crystal & theory & height of Ir above the clean surface's top atoms [Å] & displacement of Ir from the lattice site [Å] & distance from Ir to the nearest Ni [Å] & Bader charge of Ir [e] & change in the slab's magnetic moment [μB] & largest displacement of a host atom [Å] \\
\hline
ferromagnetic Ni(111) slab with one Ir-for-Ni substitution 2.0 Å below the surface & rev-vdW-DF2 & -1.93 & 0.06 & 2.49 & -0.36 & 0.0 & 0.09 \\